Relaxed structures from a DFT study of Ti on Al's site next to interstitial H in AlN (P63mc)

They can include metastable forms and reference structures, such as a clean host or a free molecule. Learned potentials proposed many of the starting structures, and made any amorphous part.

A periodic cell (Al79HN80Ti, charge -1, net moment 1 μB), relaxed in HSE06:
161
Lattice="-12.4285 0 0 6.2142 -5.3817 9.9579 -1.5536 13.4542 0" pbc="T T T"
Al -9.331 7.185 0.002
Al -3.1 7.189 0
Al -10.965 9.909 0.021
Al -7.784 9.868 -0.001
Al -4.645 9.87 0
Al -1.464 9.909 0.022
Al -6.215 12.563 0.006
Al -3.162 12.574 0
H -12.429 10.781 0.571
N -7.765 -0.9 1.904
N -4.66 -0.895 1.906
N -1.556 -0.897 1.906
N -9.318 1.799 1.901
N -6.213 1.792 1.898
N -3.107 1.794 1.899
N -0.004 1.8 1.906
N -10.876 4.481 1.899
N -7.764 4.485 1.9
N -4.661 4.483 1.898
N -1.556 4.483 1.899
N -9.317 7.164 1.905
N -6.213 7.175 1.901
N -3.112 7.166 1.904
N 0 7.17 1.896
N -10.85 9.841 1.946
N -1.579 9.842 1.947
N -7.762 9.865 1.904
N -4.666 9.867 1.905
N -10.875 -0.877 2.032
Al -10.875 0.909 2.503
Al -7.774 0.894 2.486
Al -4.659 0.897 2.487
Al -1.55 0.896 2.491
Al -9.321 3.588 2.485
Al -6.214 3.584 2.482
Al -3.106 3.587 2.486
Al -0.002 3.589 2.491
Al -10.877 6.276 2.483
Al -7.764 6.277 2.488
Al -4.663 6.276 2.488
Al -1.553 6.277 2.483
Al -9.311 8.96 2.492
Al -6.214 8.97 2.489
Al -3.118 8.961 2.492
Al 0 8.969 2.499
Al -10.878 11.645 2.513
Al -1.551 11.646 2.514
Al -7.768 11.658 2.492
Al -4.66 11.659 2.493
N -9.311 -1.798 4.415
N -6.212 -1.793 4.391
N -3.109 -1.793 4.393
N -0.013 -1.796 4.417
N -7.772 0.895 4.386
N -4.656 0.895 4.386
N -1.554 0.9 4.395
N 1.553 0.92 4.413
N -9.323 3.59 4.383
N -6.214 3.581 4.377
N -3.105 3.586 4.383
N -0.003 3.593 4.395
N -7.765 6.278 4.39
N -4.663 6.277 4.39
N -1.551 6.274 4.382
N 1.549 6.274 4.383
N -9.315 8.966 4.391
N -6.214 8.966 4.393
N -3.115 8.967 4.392
N -0.001 8.964 4.402
Al -7.765 -0.897 4.985
Al -4.66 -0.899 4.98
Al -1.558 -0.895 4.987
Al 1.553 -0.89 4.962
Al -9.319 1.801 4.987
Al -6.215 1.785 4.966
Al -3.108 1.796 4.983
Al -0.002 1.801 4.989
Al -7.767 4.479 4.966
Al -4.661 4.477 4.967
Al -1.557 4.485 4.984
Al 1.556 4.484 4.983
Al -9.328 7.176 4.964
Al -6.214 7.174 4.989
Al -3.101 7.177 4.964
Al -0.001 7.172 4.979
Al -7.769 9.865 4.979
Al -4.66 9.865 4.979
Al -1.559 9.862 4.98
Al 1.557 9.861 4.98
N -9.344 7.186 6.849
N -3.084 7.186 6.848
N -6.221 -3.586 6.87
N -3.1 -3.585 6.871
N 0.002 -3.584 6.882
N 3.104 -3.587 6.881
N -7.767 -0.897 6.882
N -4.659 -0.903 6.879
N -1.556 -0.89 6.886
N 1.554 -0.889 6.875
N -6.213 1.772 6.853
N -3.11 1.796 6.883
N -0.004 1.8 6.888
N 3.112 1.8 6.887
N -7.766 4.474 6.852
N -4.661 4.473 6.852
N -1.559 4.485 6.886
N 1.558 4.485 6.886
N -6.214 7.168 6.901
N 0 7.175 6.876
Al -6.214 3.567 7.443
Al -7.806 6.27 7.431
Al -4.622 6.27 7.431
Al -6.215 -1.797 7.472
Al -3.105 -1.796 7.474
Al 0.002 -1.788 7.462
Al 3.104 -1.791 7.461
Al -7.766 0.896 7.47
Al -4.662 0.892 7.468
Al -1.557 0.904 7.476
Al 1.556 0.903 7.467
Al -3.12 3.592 7.493
Al -0.001 3.594 7.478
Al 3.12 3.595 7.494
Al -1.55 6.281 7.471
Al 1.55 6.282 7.471
Al -6.214 8.983 7.476
Al -3.105 8.97 7.466
Al -0.001 8.969 7.466
Al 3.105 8.97 7.466
N -4.661 -4.391 9.335
N -6.215 3.497 9.302
N -4.476 6.265 9.281
N 4.476 6.266 9.281
N -1.542 -4.468 9.368
N 1.552 -4.478 9.37
N 4.649 -4.467 9.368
N -6.225 -1.782 9.369
N -3.094 -1.781 9.371
N 0.003 -1.782 9.367
N 3.099 -1.788 9.365
N -4.655 0.879 9.367
N -1.553 0.907 9.374
N 1.554 0.905 9.369
N 4.652 0.884 9.369
N -3.13 3.591 9.387
N 0 3.594 9.375
N 3.129 3.594 9.388
N -1.521 6.282 9.369
N 1.521 6.283 9.369
Al -6.214 1.769 9.946
Ti -6.214 7.017 9.912
Al -6.208 -3.58 9.956
Al -3.113 -3.581 9.954
Al 0.003 -3.575 9.954
Al 3.103 -3.578 9.955
Al -4.659 -0.906 9.955
Al -1.551 -0.886 9.956
Al 1.554 -0.886 9.954
Al 4.654 -0.898 9.956
Al 0.001 1.803 9.957
Al -3.053 7.191 9.956

A periodic cell (Al79HN80Ti), relaxed in HSE06:
161
Lattice="-12.4285 0 0 6.2142 -5.3817 9.9579 -1.5536 13.4542 0" pbc="T T T"
Al -12.435 1.801 0.003
Al -9.315 1.801 0.001
Al -10.874 4.479 -0.001
Al -9.33 7.184 0.001
Al -6.214 7.181 0.001
Al -3.1 7.186 0.001
Al -10.947 9.884 0.026
Al -7.78 9.864 0
Al -4.649 9.865 0
Al -1.482 9.884 0.026
Al -6.215 12.559 0
H -12.428 10.822 0.614
N -10.875 -0.864 1.947
N -7.77 -0.901 1.894
N -4.66 -0.898 1.9
N -1.551 -0.899 1.896
N -9.317 1.8 1.899
N -6.214 1.79 1.897
N -3.107 1.791 1.897
N -0.005 1.801 1.903
N -10.876 4.481 1.899
N -7.765 4.485 1.9
N -4.66 4.482 1.9
N -1.555 4.483 1.898
N -9.319 7.168 1.904
N -6.213 7.175 1.904
N -3.11 7.169 1.904
N 0 7.172 1.896
N -10.853 9.847 1.941
N -1.576 9.847 1.941
N -7.764 9.866 1.902
N -4.664 9.866 1.902
Al -10.875 0.934 2.503
Al -7.769 0.896 2.487
Al -4.659 0.895 2.487
Al -1.554 0.898 2.492
Al -9.32 3.593 2.487
Al -6.214 3.584 2.482
Al -3.106 3.586 2.485
Al -0.004 3.594 2.492
Al -10.877 6.276 2.485
Al -7.766 6.277 2.487
Al -4.662 6.275 2.487
Al -1.553 6.277 2.485
Al -9.308 8.959 2.496
Al -6.214 8.97 2.488
Al -3.121 8.96 2.497
Al 0 8.963 2.504
Al -10.863 11.643 2.512
Al -1.566 11.644 2.513
Al -7.766 11.657 2.49
Al -4.662 11.657 2.491
N -9.321 -1.792 4.402
N -6.215 -1.794 4.39
N -3.106 -1.794 4.391
N -0.002 -1.791 4.403
N -7.772 0.894 4.385
N -4.657 0.893 4.385
N -1.553 0.897 4.392
N 1.553 0.907 4.399
N -9.323 3.587 4.384
N -6.214 3.58 4.379
N -3.104 3.584 4.383
N -0.001 3.589 4.393
N -7.767 6.278 4.392
N -4.661 6.277 4.392
N -1.551 6.274 4.384
N 1.55 6.274 4.384
N -9.316 8.969 4.396
N -6.214 8.97 4.392
N -3.114 8.97 4.396
N -0.001 8.966 4.401
Al -7.766 -0.896 4.984
Al -4.66 -0.898 4.979
Al -1.557 -0.894 4.987
Al 1.553 -0.89 4.983
Al -9.319 1.798 4.985
Al -6.214 1.785 4.968
Al -3.108 1.794 4.981
Al -0.003 1.798 4.986
Al -7.768 4.477 4.964
Al -4.66 4.475 4.963
Al -1.556 4.483 4.981
Al 1.555 4.483 4.981
Al -9.329 7.176 4.964
Al -6.214 7.177 4.972
Al -3.099 7.176 4.964
Al 0 7.171 4.979
Al -7.767 9.866 4.981
Al -4.662 9.866 4.982
Al -1.556 9.864 4.98
Al 1.555 9.863 4.98
N -6.214 -3.59 6.882
N -3.107 -3.589 6.883
N 0.001 -3.583 6.881
N 3.105 -3.586 6.88
N -7.768 -0.9 6.881
N -4.659 -0.903 6.878
N -1.555 -0.894 6.884
N 1.554 -0.891 6.882
N -6.214 1.775 6.859
N -3.109 1.795 6.881
N -0.001 1.796 6.884
N 3.11 1.797 6.884
N -7.766 4.476 6.857
N -4.661 4.476 6.856
N -1.558 4.482 6.883
N 1.557 4.482 6.883
N -9.339 7.182 6.857
N -6.214 7.172 6.886
N -3.089 7.182 6.857
N 0 7.175 6.877
Al -6.214 3.568 7.444
Al -7.795 6.272 7.402
Al -4.633 6.272 7.402
Al -6.214 -1.794 7.47
Al -3.107 -1.794 7.471
Al 0.001 -1.789 7.469
Al 3.105 -1.792 7.468
Al -7.767 0.894 7.468
Al -4.661 0.892 7.467
Al -1.556 0.901 7.474
Al 1.555 0.903 7.472
Al -3.116 3.589 7.483
Al 0 3.589 7.474
Al 3.116 3.591 7.484
Al -1.549 6.277 7.464
Al 1.549 6.277 7.465
Al -6.214 8.974 7.47
Al -3.103 8.971 7.463
Al 0 8.969 7.465
Al 3.103 8.971 7.463
N -6.214 3.519 9.316
N -7.867 6.284 9.288
N -4.562 6.285 9.287
N -4.661 -4.465 9.376
N -1.546 -4.475 9.365
N 1.553 -4.483 9.367
N 4.653 -4.475 9.366
N -6.218 -1.792 9.369
N -3.102 -1.791 9.37
N 0.002 -1.786 9.369
N 3.102 -1.792 9.368
N -4.656 0.883 9.367
N -1.555 0.905 9.373
N 1.555 0.905 9.372
N 4.655 0.886 9.368
N -3.132 3.598 9.383
N 0 3.592 9.373
N 3.131 3.6 9.384
N -1.539 6.278 9.365
N 1.539 6.279 9.365
Al -6.214 1.771 9.948
Ti -6.214 7.03 9.943
Al 0.005 -3.579 9.954
Al 3.101 -3.581 9.955
Al -1.553 -0.889 9.957
Al 1.555 -0.889 9.956
Al 4.656 -0.899 9.956
Al -3.064 7.192 9.952
Al 3.064 7.192 9.953

A periodic cell (Al79HN80Ti, charge +1, net moment 1 μB), relaxed in HSE06:
161
Lattice="-12.4285 0 0 6.2142 -5.3817 9.9579 -1.5536 13.4542 0" pbc="T T T"
Al -6.205 1.796 0
Al -3.117 1.796 0
Al -7.76 4.494 0.002
Al -4.662 4.488 0.003
Al -1.561 4.495 0
Al -9.317 7.171 0
Al -6.212 7.177 0.002
Al -3.114 7.172 0
Al -7.762 9.863 -0.001
H -12.429 11.296 1.496
N -12.428 12.279 1.796
N -7.751 -0.891 1.901
N -4.661 -0.894 1.901
N -1.57 -0.89 1.9
N -9.229 1.822 1.876
N -6.195 1.799 1.899
N -3.126 1.8 1.899
N -0.092 1.822 1.875
N -10.875 4.474 1.899
N -7.757 4.497 1.903
N -4.661 4.491 1.903
N -1.563 4.496 1.898
N -9.318 7.166 1.903
N -6.212 7.181 1.905
N -3.112 7.173 1.902
N 0 7.17 1.9
N -10.868 9.855 1.898
N -7.767 9.865 1.904
N -4.661 9.868 1.904
N -1.56 9.856 1.897
Ti -10.875 0.892 2.322
Al -7.716 0.902 2.506
Al -4.661 0.9 2.496
Al -1.605 0.902 2.506
Al -9.304 3.614 2.494
Al -6.208 3.592 2.49
Al -3.112 3.594 2.49
Al -0.018 3.614 2.494
Al -10.874 6.273 2.488
Al -7.759 6.283 2.496
Al -4.664 6.279 2.495
Al -1.559 6.281 2.49
Al 0 8.946 2.501
Al -9.309 8.95 2.491
Al -6.213 8.968 2.496
Al -3.12 8.953 2.492
Al -7.748 11.655 2.495
Al -4.681 11.657 2.495
Al -10.75 11.608 2.555
Al -1.678 11.609 2.555
N -9.313 -1.794 4.408
N -6.215 -1.794 4.395
N -3.107 -1.793 4.395
N -0.008 -1.794 4.408
N -7.761 0.897 4.396
N -4.661 0.897 4.394
N -1.56 0.897 4.395
N 1.553 0.885 4.39
N -9.32 3.587 4.386
N -6.213 3.587 4.39
N -3.107 3.588 4.39
N -0.003 3.588 4.386
N -7.765 6.281 4.4
N -4.663 6.281 4.4
N -1.553 6.279 4.389
N 1.552 6.276 4.386
N -9.322 8.971 4.392
N -6.214 8.971 4.401
N -3.107 8.973 4.392
N 0 8.97 4.393
Al -7.757 -0.888 5.001
Al -4.661 -0.893 4.985
Al -1.565 -0.888 5.001
Al 1.553 -0.893 4.992
Al -9.326 1.793 4.975
Al -6.21 1.798 4.988
Al -3.111 1.798 4.987
Al 0.003 1.794 4.976
Al -7.766 4.481 4.977
Al -4.66 4.482 4.976
Al -1.555 4.485 4.98
Al 1.552 4.482 4.977
Al -9.326 7.172 4.975
Al -6.214 7.179 4.99
Al -3.104 7.174 4.976
Al 0 7.169 4.981
Al -7.768 9.867 4.985
Al -4.661 9.867 4.986
Al -1.553 9.857 4.994
Al 1.553 9.856 4.994
N -6.215 -3.586 6.893
N -3.106 -3.585 6.894
N 0.003 -3.587 6.884
N 3.105 -3.587 6.884
N -7.769 -0.894 6.888
N -4.66 -0.895 6.882
N -1.551 -0.895 6.888
N 1.553 -0.902 6.885
N -6.213 1.794 6.885
N -3.106 1.792 6.883
N 0 1.793 6.876
N 3.106 1.791 6.875
N -7.77 4.477 6.876
N -4.658 4.478 6.877
N -1.552 4.484 6.879
N 1.552 4.483 6.876
N -9.329 7.176 6.873
N -6.214 7.182 6.91
N -3.099 7.176 6.874
N 0.001 7.175 6.879
Al -7.786 6.268 7.443
Al -4.642 6.269 7.443
Al -6.215 -1.783 7.468
Al -3.106 -1.783 7.469
Al 0.001 -1.794 7.477
Al 3.106 -1.794 7.476
Al -7.77 0.902 7.472
Al -4.66 0.9 7.472
Al -1.55 0.901 7.472
Al 1.552 0.896 7.467
Al -6.214 3.587 7.466
Al -3.102 3.584 7.465
Al 0 3.585 7.467
Al 3.101 3.582 7.462
Al -1.549 6.275 7.467
Al 1.549 6.274 7.466
Al -6.214 8.986 7.469
Al -3.099 8.966 7.464
Al 0 8.966 7.471
Al 3.099 8.966 7.463
N -7.785 6.27 9.345
N -4.644 6.27 9.346
N -4.661 -4.466 9.424
N -1.542 -4.489 9.362
N 1.554 -4.488 9.368
N 4.649 -4.489 9.361
N -6.218 -1.78 9.365
N -3.104 -1.78 9.366
N 0 -1.794 9.374
N 3.106 -1.793 9.373
N -4.66 0.9 9.373
N -1.549 0.9 9.371
N 1.551 0.896 9.368
N 4.658 0.904 9.37
N -6.214 3.593 9.372
N -3.099 3.582 9.368
N 0.001 3.587 9.369
N 3.098 3.583 9.365
N -1.551 6.276 9.37
N 1.551 6.276 9.369
Al -6.214 7.163 9.789
Al -6.257 -3.561 9.929
Al -3.065 -3.561 9.929
Al -4.644 4.469 9.939
Al 4.644 4.469 9.938
Al -3.097 7.174 9.948
Al 3.097 7.174 9.948
Al -4.661 -0.892 9.957
Al -6.215 1.793 9.957
Al 1.549 4.483 9.957
Al 0 7.175 9.955

A periodic cell (Al79HN80Ti, charge +2), relaxed in HSE06:
161
Lattice="-12.4285 0 0 6.2142 -5.3817 9.9579 -1.5536 13.4542 0" pbc="T T T"
Al -7.759 4.495 0.004
Al -4.664 4.489 0.004
Al -12.429 7.17 0
Al -9.314 7.172 0.005
Al -6.213 7.177 0.011
Al -3.114 7.173 0.004
Al -10.863 9.822 0.006
Al -1.563 9.827 0.005
Al -7.762 9.862 0.008
Al -4.666 9.861 0.005
Al -9.278 12.568 0.004
H -0.054 0.697 1.553
N 0.005 1.687 1.843
N -10.877 -0.877 1.877
N -7.766 -0.895 1.898
N -4.659 -0.894 1.901
N -1.546 -0.87 1.896
N -9.296 1.804 1.892
N -6.215 1.8 1.895
N -3.133 1.804 1.896
N -10.883 4.455 1.893
N -7.766 4.49 1.904
N -4.663 4.49 1.905
N -1.551 4.459 1.892
N -9.324 7.168 1.907
N -6.213 7.179 1.913
N -3.105 7.17 1.905
N -0.001 7.168 1.899
N -10.876 9.862 1.897
N -7.768 9.865 1.909
N -4.657 9.868 1.906
N -1.553 9.87 1.897
Al -7.743 0.9 2.496
Al -4.685 0.899 2.493
Al -9.307 3.601 2.497
Al -6.214 3.593 2.492
Al -3.124 3.596 2.496
Al -0.006 3.624 2.495
Al -10.877 6.273 2.487
Al -7.764 6.282 2.497
Al -4.663 6.281 2.497
Al -1.554 6.274 2.488
Al -9.317 8.961 2.495
Al -6.214 8.969 2.498
Al -3.109 8.961 2.493
Al 0 8.959 2.493
Al -10.843 11.637 2.497
Al -1.576 11.639 2.51
Al -7.761 11.656 2.496
Al -4.67 11.653 2.491
Al -10.751 0.903 2.559
Al -1.698 0.881 2.573
N -9.327 -1.79 4.381
N -6.215 -1.79 4.395
N -3.1 -1.788 4.386
N 0.003 -1.789 4.389
N -7.769 0.899 4.389
N -4.661 0.9 4.39
N -1.562 0.9 4.415
N 1.561 0.897 4.404
N -9.322 3.584 4.39
N -6.215 3.586 4.393
N -3.108 3.584 4.391
N -0.001 3.559 4.365
N -7.768 6.278 4.403
N -4.66 6.279 4.403
N -1.55 6.267 4.385
N 1.549 6.266 4.385
N -9.325 8.969 4.395
N -6.214 8.972 4.407
N -3.101 8.969 4.39
N -0.001 8.967 4.387
Al -7.77 -0.892 4.978
Al -4.658 -0.893 4.977
Al -1.554 -0.904 5
Al 1.555 -0.905 4.999
Al -9.307 1.801 5.004
Al -6.214 1.795 4.985
Al -3.124 1.803 5.007
Al -0.001 1.787 5.005
Al -7.767 4.48 4.977
Al -4.662 4.48 4.977
Al -1.556 4.477 4.98
Al 1.554 4.477 4.979
Al -9.33 7.171 4.97
Al -6.213 7.174 4.975
Al -3.098 7.173 4.972
Al -0.001 7.17 4.975
Al -7.773 9.87 4.975
Al -4.651 9.87 4.971
Al -1.55 9.862 4.983
Al 1.548 9.864 4.977
N -6.219 -3.58 6.892
N -3.096 -3.58 6.875
N 0.003 -3.584 6.879
N 3.101 -3.583 6.875
N -7.776 -0.89 6.875
N -4.654 -0.891 6.876
N -1.548 -0.895 6.886
N 1.553 -0.895 6.885
N -6.215 1.792 6.883
N -3.106 1.794 6.892
N 0.002 1.792 6.887
N 3.105 1.794 6.889
N -7.77 4.478 6.882
N -4.657 4.477 6.881
N -1.548 4.479 6.876
N 1.549 4.479 6.876
N -9.329 7.173 6.877
N -6.212 7.173 6.906
N -3.098 7.176 6.877
N 0 7.175 6.875
Al -6.216 -1.766 7.436
Al -7.785 6.268 7.42
Al -4.639 6.266 7.419
Al -6.202 8.987 7.403
Al 3.09 8.968 7.441
Al -3.102 -1.785 7.465
Al 0.002 -1.793 7.477
Al 3.104 -1.791 7.469
Al -7.77 0.901 7.472
Al -4.66 0.901 7.473
Al -1.552 0.898 7.48
Al 1.553 0.897 7.482
Al -6.214 3.582 7.465
Al -3.099 3.585 7.473
Al 0 3.584 7.479
Al 3.1 3.585 7.471
Al -1.545 6.273 7.463
Al 1.543 6.272 7.46
Al -3.098 8.971 7.459
Al -0.002 8.968 7.463
N -4.656 -4.447 9.345
N -6.216 -1.754 9.348
N -1.551 -4.486 9.365
N 1.554 -4.487 9.366
N 4.658 -4.479 9.355
N -3.103 -1.783 9.367
N 0.001 -1.792 9.373
N 3.105 -1.791 9.369
N -4.658 0.903 9.374
N -1.549 0.9 9.376
N 1.551 0.898 9.376
N 4.656 0.904 9.372
N -6.215 3.59 9.37
N -3.098 3.584 9.373
N 0.001 3.587 9.376
N 3.1 3.587 9.372
N -7.791 6.271 9.361
N -4.632 6.263 9.358
N -1.547 6.273 9.366
N 1.547 6.275 9.367
Al -6.238 -3.525 9.799
Al 3.092 -3.579 9.948
Al -4.651 -0.883 9.948
Al 4.646 -0.882 9.947
Ti -6.205 7.174 9.896
Al 3.063 7.186 9.947
Al -3.067 -3.555 9.953
Al 0.007 -3.582 9.953
Al -0.002 7.176 9.956

A periodic cell (Al79HN80Ti, charge +2), relaxed in HSE06:
161
Lattice="-12.4285 0 0 6.2142 -5.3817 9.9579 -1.5536 13.4542 0" pbc="T T T"
Al -7.76 4.493 0
Al -4.661 4.488 0.007
Al -6.213 7.176 0.007
Al -3.112 7.171 0.004
H -12.428 11.387 1.521
N -12.428 12.372 1.827
N -7.747 -0.889 1.897
N -4.66 -0.889 1.897
N -1.573 -0.889 1.897
N -9.325 1.784 1.896
N -6.211 1.801 1.897
N -3.109 1.801 1.897
N 0.005 1.784 1.895
N -10.875 4.482 1.897
N -7.766 4.483 1.901
N -4.66 4.487 1.905
N -1.553 4.482 1.898
N -9.319 7.169 1.901
N -6.213 7.175 1.908
N -3.108 7.17 1.903
N -0.001 7.174 1.899
N -10.876 9.869 1.896
N -7.767 9.866 1.904
N -4.66 9.866 1.904
N -1.552 9.869 1.896
Ti -10.875 0.849 2.415
Al -7.719 0.891 2.502
Al -4.66 0.902 2.49
Al -1.601 0.891 2.503
Al -9.318 3.628 2.496
Al -6.209 3.594 2.493
Al -3.111 3.595 2.492
Al -0.003 3.628 2.497
Al -10.875 6.283 2.488
Al -7.763 6.281 2.495
Al -4.663 6.278 2.498
Al -1.555 6.279 2.49
Al 0 8.95 2.501
Al -9.309 8.951 2.488
Al -6.213 8.964 2.497
Al -3.119 8.951 2.49
Al -7.74 11.655 2.492
Al -4.687 11.655 2.492
Al -10.721 11.601 2.562
Al -1.707 11.601 2.562
N 1.553 0.877 4.316
N -9.311 -1.794 4.408
N -6.215 -1.792 4.391
N -3.107 -1.792 4.391
N -0.01 -1.794 4.409
N -7.766 0.895 4.387
N -4.66 0.897 4.388
N -1.555 0.894 4.386
N -9.325 3.582 4.382
N -6.215 3.586 4.39
N -3.105 3.586 4.389
N 0.002 3.582 4.382
N -7.768 6.278 4.398
N -4.662 6.279 4.401
N -1.551 6.277 4.388
N 1.552 6.275 4.386
N -9.324 8.971 4.388
N -6.214 8.97 4.403
N -3.105 8.972 4.389
N 0 8.972 4.394
Al -7.749 -0.891 5.006
Al -4.66 -0.894 4.984
Al -1.572 -0.891 5.006
Al 1.553 -0.935 5.003
Al -9.295 1.805 4.981
Al -6.205 1.798 4.985
Al -3.115 1.799 4.985
Al -0.027 1.806 4.982
Al -7.764 4.482 4.978
Al -4.659 4.481 4.977
Al -1.557 4.487 4.981
Al 1.552 4.488 4.983
Al -9.325 7.173 4.975
Al -6.214 7.174 4.985
Al -3.103 7.173 4.976
Al 0 7.17 4.982
Al -1.555 9.848 4.999
Al 1.556 9.848 4.998
Al -7.77 9.867 4.98
Al -4.659 9.867 4.981
N -6.219 -3.583 6.887
N -3.102 -3.583 6.888
N 0.003 -3.586 6.888
N 3.105 -3.586 6.887
N -7.768 -0.894 6.889
N -4.66 -0.895 6.882
N -1.552 -0.894 6.889
N 1.554 -0.894 6.875
N -6.216 1.792 6.88
N -3.103 1.79 6.88
N 0.008 1.787 6.865
N 3.099 1.785 6.864
N -7.772 4.473 6.875
N -4.658 4.475 6.877
N -1.549 4.48 6.878
N 1.553 4.481 6.876
N -9.329 7.177 6.875
N -6.215 7.176 6.908
N -3.098 7.177 6.876
N 0.001 7.176 6.88
Al -7.788 6.265 7.439
Al -4.64 6.265 7.438
Al -6.214 8.987 7.437
Al -6.213 -1.784 7.468
Al -3.107 -1.785 7.468
Al -0.002 -1.794 7.478
Al 3.109 -1.793 7.477
Al -7.768 0.901 7.474
Al -4.66 0.9 7.47
Al -1.552 0.9 7.475
Al 1.552 0.897 7.48
Al -6.214 3.585 7.464
Al -3.101 3.583 7.465
Al 0.002 3.586 7.469
Al 3.1 3.582 7.465
Al -1.547 6.274 7.466
Al 1.549 6.275 7.466
Al -3.101 8.966 7.464
Al 0 8.965 7.474
Al 3.101 8.967 7.464
N -4.661 -4.466 9.381
N -1.551 -4.486 9.373
N 1.554 -4.486 9.371
N 4.659 -4.486 9.372
N -6.216 -1.786 9.372
N -3.105 -1.786 9.373
N 0.002 -1.792 9.372
N 3.105 -1.791 9.371
N -4.66 0.901 9.37
N -1.549 0.899 9.371
N 1.552 0.896 9.371
N 4.658 0.902 9.37
N -6.215 3.592 9.37
N -3.1 3.584 9.368
N 0.001 3.583 9.368
N 3.1 3.581 9.365
N -7.78 6.271 9.35
N -4.648 6.273 9.351
N -1.551 6.275 9.368
N 1.552 6.275 9.368
Al -6.214 7.177 9.74
Al -6.235 -3.57 9.905
Al -3.087 -3.57 9.905
Al -4.648 4.469 9.935
Al 4.648 4.468 9.935
Al -3.095 7.172 9.943
Al 3.095 7.172 9.943
Al 0.008 -3.583 9.953
Al 3.1 -3.583 9.953
Al -4.661 -0.886 9.953
Al 4.654 -0.888 9.955
Al -6.215 1.794 9.955
Al -3.103 1.791 9.956
Al -1.548 4.481 9.956
Al 1.549 4.48 9.956
Al 0 7.175 9.952

A periodic cell (Al79HN80Ti, charge +1, net moment 1 μB), relaxed in HSE06:
161
Lattice="-12.4285 0 0 6.2142 -5.3817 9.9579 -1.5536 13.4542 0" pbc="T T T"
Al -7.758 4.494 0.003
Al -4.666 4.488 0.002
Al -9.311 7.167 0.005
Al -6.212 7.177 0.008
Al -3.119 7.172 0.004
Al -10.849 9.831 0.004
Al -1.578 9.845 0.001
Al -7.761 9.864 0.006
Al -4.668 9.865 0.003
Al -9.273 12.56 0.007
Al -6.217 12.56 0.002
H 0.038 0.716 1.509
N -10.876 -0.884 1.948
N -7.762 -0.896 1.906
N -4.659 -0.894 1.905
N -1.553 -0.878 1.902
N -0.005 1.689 1.854
N -9.296 1.805 1.898
N -6.213 1.8 1.895
N -3.129 1.802 1.897
N -10.88 4.458 1.889
N -7.763 4.491 1.906
N -4.661 4.489 1.904
N -1.547 4.457 1.891
N -9.321 7.165 1.907
N -6.212 7.177 1.91
N -3.107 7.166 1.905
N -0.001 7.168 1.897
N -10.872 9.858 1.9
N -7.766 9.864 1.909
N -4.66 9.865 1.906
N -1.556 9.866 1.898
Al -7.746 0.898 2.492
Al -4.681 0.898 2.492
Al -9.307 3.596 2.493
Al -6.213 3.591 2.491
Al -3.12 3.593 2.493
Al 0.003 3.61 2.485
Al -10.877 6.272 2.483
Al -7.761 6.282 2.5
Al -4.664 6.281 2.5
Al -1.552 6.272 2.485
Al -9.319 8.963 2.492
Al -6.214 8.967 2.5
Al -3.107 8.964 2.49
Al -0.001 8.965 2.487
Al -10.868 11.647 2.494
Al -1.551 11.649 2.504
Al -7.764 11.656 2.496
Al -4.666 11.653 2.491
Al -10.739 0.87 2.564
Al -1.676 0.874 2.558
N -9.32 -1.796 4.392
N -6.213 -1.791 4.395
N -3.104 -1.79 4.387
N -0.005 -1.795 4.399
N -7.768 0.901 4.39
N -4.661 0.9 4.39
N -1.561 0.898 4.411
N 1.563 0.904 4.418
N -9.321 3.587 4.388
N -6.214 3.585 4.389
N -3.106 3.584 4.388
N 0 3.559 4.36
N -7.764 6.28 4.406
N -4.663 6.279 4.405
N -1.55 6.266 4.381
N 1.548 6.266 4.38
N -9.325 8.967 4.39
N -6.215 8.967 4.409
N -3.103 8.967 4.385
N -0.002 8.966 4.385
Al -7.771 -0.894 4.976
Al -4.658 -0.895 4.977
Al -1.554 -0.907 4.996
Al 1.554 -0.908 4.986
Al -9.307 1.803 5.003
Al -6.214 1.795 4.985
Al -3.12 1.8 5.001
Al 0 1.786 5.002
Al -7.766 4.48 4.977
Al -4.661 4.479 4.977
Al -1.554 4.477 4.976
Al 1.554 4.477 4.976
Al -9.331 7.171 4.967
Al -6.213 7.174 5.001
Al -3.099 7.174 4.971
Al -0.001 7.171 4.972
Al -7.775 9.869 4.975
Al -4.652 9.868 4.971
Al -1.553 9.862 4.982
Al 1.549 9.864 4.976
N -6.228 -3.575 6.879
N -3.092 -3.578 6.865
N 0.001 -3.587 6.881
N 3.098 -3.584 6.875
N -7.778 -0.885 6.874
N -4.654 -0.89 6.876
N -1.549 -0.893 6.885
N 1.551 -0.896 6.881
N -6.214 1.794 6.884
N -3.105 1.792 6.888
N 0 1.794 6.886
N 3.105 1.795 6.89
N -7.772 4.473 6.873
N -4.655 4.47 6.873
N -1.548 4.479 6.874
N 1.548 4.48 6.874
N -9.339 7.176 6.864
N -6.213 7.172 6.939
N -3.092 7.177 6.867
N -0.001 7.176 6.87
Al -6.22 -1.765 7.435
Al -7.805 6.261 7.441
Al -4.622 6.258 7.442
Al -6.205 9.005 7.435
Al 3.09 8.967 7.442
Al -3.101 -1.787 7.468
Al 0.001 -1.795 7.472
Al 3.102 -1.791 7.463
Al -7.77 0.904 7.472
Al -4.66 0.902 7.473
Al -1.552 0.897 7.479
Al 1.553 0.895 7.475
Al -6.214 3.589 7.468
Al -3.099 3.583 7.474
Al 0 3.586 7.479
Al 3.1 3.586 7.474
Al -1.545 6.276 7.466
Al 1.542 6.275 7.463
Al -3.103 8.969 7.464
Al -0.004 8.967 7.464
N -4.667 -4.358 9.319
N -6.228 -1.735 9.344
N -7.884 6.238 9.335
N -4.541 6.223 9.342
N -1.557 -4.484 9.368
N 1.551 -4.484 9.367
N 4.653 -4.474 9.355
N -3.096 -1.771 9.368
N 0.001 -1.793 9.372
N 3.103 -1.789 9.367
N -4.659 0.907 9.373
N -1.546 0.898 9.375
N 1.549 0.894 9.373
N 4.654 0.91 9.372
N -6.216 3.599 9.37
N -3.088 3.569 9.372
N 0.001 3.585 9.374
N 3.09 3.575 9.372
N -1.532 6.274 9.367
N 1.53 6.277 9.366
Al -6.231 -3.514 9.789
Ti -6.198 7.128 9.817
Al 3.094 -3.579 9.948
Al -4.652 -0.883 9.942
Al 4.643 -0.876 9.945
Al 3.058 7.179 9.95
Al -3.098 -3.558 9.951
Al -0.001 -3.583 9.952
Al -6.216 1.799 9.955
